crystal	system	method	remark	result
bare Ru(0001) surface	surface Ru atom (bonded to 9 Ru, and to N of the adsorbate; 0.1 Å above the adsorbate-free surface's top heavy atom; one of 3 alike) beside intact adsorbed NH, surface concentration Γ = 0.99 nm⁻²	r2SCAN ΔSCF on r2SCAN+rVV10 geometries	-	Ru 3d5/2 binding energy (referenced to the Fermi level, calibrated to one measured line) 279.91 eV; Ru 3d5/2 binding energy shift relative to the substrate peak -0.09 eV; Ru 3d5/2 initial-state shift vs. the substrate line -0.03 eV; final-state contribution to the Ru 3d5/2 core-level shift relative to the substrate peak -0.06 eV
clean RuAl(110)	surface Ru atom (bonded to H, 6 Al and 4 Ru, and to Si of the adsorbate; 0.1 Å above the adsorbate-free surface's top heavy atom) beside reacted SiH2I2 (split into SiH (on Ru), H (on Ru), I (on Ru) and I (on Al and Ru)), surface concentration Γ = 1.00 nm⁻²	r2SCAN ΔSCF on r2SCAN+rVV10 geometries	its lab check passed, but had no case like this; its calibration, in a metal, may not carry over; other products may be lower	Ru 3d5/2 binding energy (referenced to the Fermi level, calibrated to one measured line) 279.06 eV